Simulation summary

Calculations on Ti_Hf in HfCoGe2 in P4/nmm (1 out of 8) with DFT-PBEsol yield a ΔE_sub of 0.33 eV.

With DFT-r2SCAN, we obtain for Sc3CuZnCd2Si2 in Amm2 a 589 nm reflectivity of 52.98 %, an index of refraction at 589 nm of 4.027, an extinction coefficient at 589 nm of 2.998, an index of refraction at 193 nm of 1.163 and an extinction coefficient at 193 nm of 2.415.